DFT results

According to MACE-MPA-0+D3(BJ) (machine-learned potential), AlGa$_{3}$NAs$_{3}$ in Pm, No. 6 (+1% (001) biaxial strain) has a ΔE vs. the undeformed cell of 1.525 meV atom⁻¹ and a direction-averaged in-plane stress σ$_{ip}$ (positive for tension) of 1.269 GPa.
According to hybrid DFT (HSE06), Al2SbAs in P4/mmm (+2.4% uniaxial strain along [110]) has a volume per atom of 21.1 A^3/atom.
According to DFT-PBEsol, Al$_{2}$Ga$_{3}$InN$_{6}$ in Pmm2, No. 25 has a minimum optical phonon frequency ω$_{min}$ at the Γ point (imaginary modes negative) of 93.79 cm⁻¹, an average high-frequency dielectric constant of 5.843, a directionally averaged lattice thermal conductivity κ$_{L}$ at 300 K of 60.27 W m-1 K-1, an isotopically pure lattice thermal conductivity κ$_{pure}$ at 300 K, averaged over x, y and z of 62.75 W m-1 K-1 and a directionally averaged long-wavelength refractive index of 2.417.
According to rVV10, Zr4Nb4Sn3Ge in Amm2 has a DOS near E$_{F}$ (about ±0.4 eV) of 0.603 states/eV per atom.
According to DFT-PBEsol, W2Rh2CuAl3 in P4mm has a minimum optical phonon frequency ω$_{min}$ at the Γ point (imaginary modes negative) of 108.5 cm⁻¹, a basal-plane resistivity due to electron-phonon scattering at 300 K of 40.21 μΩ·cm, a c-axis electron-phonon resistivity at 300 K of 104.6 μΩ·cm, a total EPC strength λ of 0.365 and a 300 K electron mean free path of 3.953 nm.
According to hybrid DFT (HSE06), chalcostibite CuSbS$_{2}$ in Pnma, No. 62 (uniaxial strain ε = +3.6% along [100]) has a computed energy gap of 1.66 eV. In experiments on CuSbS2 (Pnma), the band gap is 1.5 eV (direct, p-type).
At the r2SCAN+D4 level, pyroxene-type GaBiO$_{3}$ (uniaxial strain ε = -1.2% along [001]) (remark: without LO-TO splitting) shows a top zone-centre optical mode of 746 cm⁻¹.
At the hybrid DFT (HSE06) level, CrWV$_{2}$Ta$_{2}$ in P4mm, No. 99 shows a volume per atom of 14.9 A^3/atom.